Calculated properties

Task: estimate the r2SCAN result for SrAu3Sn3 (space group Pmmn).
Answer: average volume per atom 24 Å^3/atom

Q: What does r2SCAN+U give for corkite (PbFe3(PO4)(SO4)(OH)6)?
A: The T_CW is -392 K.

Task: estimate the r2SCAN result for SrMg2Pd2Sn2 (space group R-3m).
Answer: wavelength at the reflectance minimum 460 nm and reflectivity at the dip 24 %

Task: estimate the r2SCAN+rVV10 result for orthorhombic Cl1 I1 Mg1 O3 (space group Cmce, no. 64).
Answer: average volume per atom 15 Å^3/atom

Task: estimate the r2SCAN+rVV10 result for tetragonal Ba1 Na2 Se4 V1 (space group I-42m, no. 121).
Answer: zz component of the Se electric-field-gradient tensor in its principal axis system 4.14 ×10²¹ V/m² and asymmetry parameter η of the Se EFG tensor 0.31

Task: estimate the r2SCAN result for monoclinic Ba2 Fe2 N1 P2 (space group C2/m, no. 12).
Answer: elastic stiffness C11 157 GPa, elastic stiffness C12 19.4 GPa, elastic stiffness C13 33.4 GPa, elastic stiffness C22 117 GPa, elastic stiffness C23 36.9 GPa and elastic stiffness C33 88.0 GPa

Task: estimate the r2SCAN+rVV10 result for triclinic Ag2 Ba1 Cl8 Pu1 (space group P-1, no. 2).
Answer: distance between the nearest silver and chlorine atoms 2.49 Å, distance between the nearest plutonium and chlorine atoms 2.59 Å and distance between the nearest barium and chlorine atoms 3.06 Å

Q: What does HSE06 give for tetragonal Am2 O7 Ra3 (space group I4/mmm, no. 139)?
A: The theoretical E_g is 0.7 eV.

Task: estimate the r2SCAN result for trigonal Au2 C2 Nb1 Ti3 (space group P3m1, no. 156).
Answer: modulus of rigidity 67.7 GPa, E 180 GPa, Poisson ratio (ν) 0.33, density 9.62 g cm⁻³, bulk modulus (K) 178 GPa and universal anisotropy 0.42

Q: What does r2SCAN give for orthorhombic Al1 Cu2 Zn1 (space group Pmm2, no. 25)?
A: The unscreened Drude ħω_p is 7.94 eV, the minimum principal-axis bare plasma energy ħω_p,min is 7.62 eV, the lowest-energy plasmon is 15.35 eV, the solar absorptivity of the opaque material is 29 %, the fraction of daylight transmitted by a 10-nm-thick film is 20 % and the hyperbolic spectral bandwidth Δ(ħω) is 0.00 eV.

Q: What does r2SCAN+rVV10 give for triclinic C9H6EuN3O7 (space group P-1, no. 2)?
A: The hole mass along an axis tilted 12° from [01−1] is 4.6 mₑ and the hole mass along an axis tilted 22° from [111] is 14 mₑ.

Task: estimate the r2SCAN result for orthorhombic Ga1 In1 Pd1 (space group Pnma, no. 62).
Answer: reflectance at 450 nm 64 %, reflectance at 550 nm 64 %, reflectance at 633 nm 66 % and reflectance at 650 nm 67 %